Computed values

## gas-phase dissociative ionization e⁻ + IrMe(CO) → Ir(CO)⁺ + CH3 + 2 e⁻
ωB97M-V//ωB97X-D3(BJ) results
remark: not checked against measurements; unsure, as CCSD(T) disagrees; includes a large, rough spin-orbit shift
thermodynamic energy threshold E_thr at 0 K: 10.66 eV

## gas-phase dissociative electron attachment e⁻ + SeH(NEtMe) → Se(NEtMe) + H⁻
ωB97M-V//ωB97X-D3(BJ) results
remark: not checked against measurements
thermodynamic energy threshold E_thr at 0 K: 1.95 eV

## electron-attachment-induced AsH3 loss from gas-phase InCl2(AsH3) giving InCl2⁻
r2SCAN-D4//ωB97X-D3(BJ) results
remark: not checked against measurements
thermodynamic energy threshold E_thr at 0 K: -2.83 eV

## SiF2 + O⁻ channel of DEA to gaseous SiOF2
ωB97M-V//ωB97X-D3(BJ) results
remark: not checked against measurements
thermodynamic energy threshold E_thr at 0 K: 3.62 eV

## gas-phase electron-impact dissociative ionization RuH(CO)2 + e⁻ → H⁺ + Ru(CO)2 + 2e⁻
B2GP-PLYP-D3(BJ)//ωB97X-D3(BJ) results
remark: not checked against measurements
thermodynamic energy threshold E_thr at 0 K: 15.93 eV

## electron-impact ion-pair formation from gas-phase HCO giving CO⁺ and H⁻
B2GP-PLYP-D3(BJ)//ωB97X-D3(BJ) results
remark: not checked against measurements
thermodynamic energy threshold E_thr at 0 K: 14.18 eV

## gas-phase dissociative ionization e⁻ + AlBr3(NHMe2) → AlBr2(NHMe2) + Br⁺ + 2 e⁻
PBE0-D3(BJ)//ωB97X-D3(BJ) results
remark: not checked against measurements
thermodynamic energy threshold E_thr at 0 K: 16.26 eV

## the gas-phase dissociative ionization e⁻ + Si(NH2)4 → Si(NH2)3⁺ + NH2 + 2 e⁻
CCSD(T)//ωB97X-D3(BJ) results
remark: not checked against measurements
thermodynamic energy threshold E_thr at 0 K: 10.23 eV

## gas-phase dissociative electron attachment e⁻ + SiMeBr2 → SiBr2⁻ + CH3
B2GP-PLYP-D3(BJ)//ωB97X-D3(BJ) results
remark: not checked against measurements
thermodynamic energy threshold E_thr at 0 K: 0.62 eV

## gas-phase ion-pair formation e⁻ + MoO(NMe2) → MoO⁺ + NMe2⁻ + e⁻
r2SCAN-D4//ωB97X-D3(BJ) results
remark: not checked against measurements; a ground state's spin is unsure
thermodynamic energy threshold E_thr at 0 K: 10.78 eV

## gas-phase dissociative electron attachment e⁻ + SbH2(iPr) → SbH(iPr) + H⁻
r2SCAN-D4//ωB97X-D3(BJ) results
remark: not checked against measurements
thermodynamic energy threshold E_thr at 0 K: 2.05 eV

## gas-phase ion-pair formation e⁻ + Ge(OMe)3 → Ge(OMe)2⁻ + OCH3⁺ (rearranged) + e⁻
ωB97M-V//ωB97X-D3(BJ) results
remark: not checked against measurements
thermodynamic energy threshold E_thr at 0 K: 8.36 eV

## GaCl(NC4H8) + Cl⁻ channel of DEA to gaseous GaCl2(NC4H8), ligand: pyrrolidino
r2SCAN-D4//ωB97X-D3(BJ) results
remark: not checked against measurements
thermodynamic energy threshold E_thr at 0 K: 0.73 eV

## the gas-phase ion-pair formation e⁻ + BEt2Cl → BEtCl⁺ + C2H5⁻ + e⁻
B2GP-PLYP-D3(BJ)//ωB97X-D3(BJ) results
remark: not checked against measurements
thermodynamic energy threshold E_thr at 0 K: 11.10 eV

## the gas-phase dissociative electron attachment e⁻ + c-C4F7 → C4F6 (SMILES FC1(F)[C]C(F)(F)C1(F)F) + F⁻, parent molecule: heptafluorocyclobutyl radical
B2GP-PLYP-D3(BJ)//ωB97X-D3(BJ) results
remark: not checked against measurements
thermodynamic energy threshold E_thr at 0 K: 1.84 eV

## gas-phase ion-pair formation e⁻ + ZrCpCl2 → ZrCl2⁺ + Cp⁻ + e⁻
B2GP-PLYP-D3(BJ)//ωB97X-D3(BJ) results
remark: not checked against measurements
thermodynamic energy threshold E_thr at 0 K: 10.33 eV

## the gas-phase dissociative electron attachment e⁻ + AlCl(OH) → Al(OH) + Cl⁻
CCSD(T)//ωB97X-D3(BJ) results
remark: not checked against measurements
thermodynamic energy threshold E_thr at 0 K: -0.58 eV

## gas-phase dissociative ionization e⁻ + FeCp(SiH3)(CO)2 → FeCp(CO)2⁺ + SiH3 + 2 e⁻
B2GP-PLYP-D3(BJ)//ωB97X-D3(BJ) results
remark: not checked against measurements; the double hybrid and the other functionals disagree
thermodynamic energy threshold E_thr at 0 K: 10.94 eV

## gas-phase dissociative ionization e⁻ + PH2(NEt2) → PH(NEt2)⁺ + H + 2 e⁻
PBE0-D3(BJ)//ωB97X-D3(BJ) results
remark: not checked against measurements
thermodynamic energy threshold E_thr at 0 K: 9.54 eV

## the gas-phase dissociative ionization e⁻ + SiCl2(NH2)2 → SiCl2(NH2)⁺ + NH2 + 2 e⁻
CCSD(T)//ωB97X-D3(BJ) results
remark: not checked against measurements
thermodynamic energy threshold E_thr at 0 K: 11.75 eV

## gas-phase dissociative ionization e⁻ + tBuF → CH3CF(CH2)CH3 + H⁺ + 2 e⁻, parent molecule: tert-butyl fluoride
CCSD(T)//ωB97X-D3(BJ) results
thermodynamic energy threshold E_thr at 0 K: 18.00 eV

## CF3S + H⁻ channel of DEA to gaseous CF3SH, parent molecule: trifluoromethanethiol
PBE0-D3(BJ)//ωB97X-D3(BJ) results
remark: not checked against measurements
thermodynamic energy threshold E_thr at 0 K: 3.16 eV

## electron-impact ion-pair formation from gas-phase FeBr(CO)2 giving Fe(CO)2⁺ and Br⁻
CCSD(T)//ωB97X-D3(BJ) results
remark: not checked against measurements; a ground state's spin is unsure
thermodynamic energy threshold E_thr at 0 K: 6.83 eV

## reaction SeHBr(g) + e⁻ → SeH⁺(g) + Br(g) + 2e⁻
ωB97M-V//ωB97X-D3(BJ) results
remark: not checked against measurements
thermodynamic energy threshold E_thr at 0 K: 11.77 eV

## the gas-phase dissociative electron attachment e⁻ + TiFCl → TiF⁻ + Cl
r2SCAN-D4//ωB97X-D3(BJ) results
remark: not checked against measurements
thermodynamic energy threshold E_thr at 0 K: 4.26 eV

## gas-phase ion-pair formation e⁻ + c-C5H10 → C5H9⁺ (SMILES [CH]1CCCC1) + H⁻ + e⁻, parent molecule: cyclopentane
ωB97M-V//ωB97X-D3(BJ) results
remark: not checked against measurements
thermodynamic energy threshold E_thr at 0 K: 10.30 eV

## gas-phase dissociative electron attachment e⁻ + CuCl(SMe2) → CuCl⁻ + Me2S
r2SCAN-D4//ωB97X-D3(BJ) results
remark: not checked against measurements
thermodynamic energy threshold E_thr at 0 K: 0.50 eV

## gas-phase dissociative ionization e⁻ + SnCl3(StBu) → SnCl3 + StBu⁺ (rearranged) + 2 e⁻
r2SCAN-D4//ωB97X-D3(BJ) results
remark: not checked against measurements
thermodynamic energy threshold E_thr at 0 K: 8.92 eV

## the gas-phase ion-pair formation e⁻ + ReO3(NH2) → ReO3⁻ + NH2⁺ + e⁻
r2SCAN-D4//ωB97X-D3(BJ) results
remark: not checked against measurements
thermodynamic energy threshold E_thr at 0 K: 11.88 eV

## ionizing electron–GeH2(C2H4) collision producing GeH2 + C2H4⁺ + 2e in the gas phase
ωB97M-V//ωB97X-D3(BJ) results
remark: not checked against measurements
thermodynamic energy threshold E_thr at 0 K: 10.90 eV

## Rh⁻ + O channel of DEA to gaseous RhO
PBE0-D3(BJ)//ωB97X-D3(BJ) results
remark: not checked against measurements; an atom's spin-orbit lowering may be too small
thermodynamic energy threshold E_thr at 0 K: 3.05 eV

## the gas-phase dissociative ionization e⁻ + SeMe(SH) → SeMe⁺ + SH + 2 e⁻
ωB97M-V//ωB97X-D3(BJ) results
remark: not checked against measurements
thermodynamic energy threshold E_thr at 0 K: 11.21 eV